First-principles data

Calculations on gaseous SiF3(hfac) (name: trifluoro(hexafluoroacetylacetonato)silane) with G0W0@ωB97X-D3(BJ)//ωB97X-D3(BJ) (remark: not checked against measurements) yield a binding energy of occupied level 17 (counted from the highest, with levels of like energy grouped) of 21.1 eV, a binding energy of occupied level 18 (counted from the highest, with levels of like energy grouped) of 21.3 eV, a binding energy of occupied level 19 (counted from the highest, with levels of like energy grouped) of 22.3 eV, a binding energy of occupied level 20 (counted from the highest, with levels of like energy grouped) of 23.1 eV, a binding energy of occupied level 21 (counted from the highest, with levels of like energy grouped) of 24.6 eV and a binding energy of occupied level 22 (counted from the highest, with levels of like energy grouped) of 25.5 eV.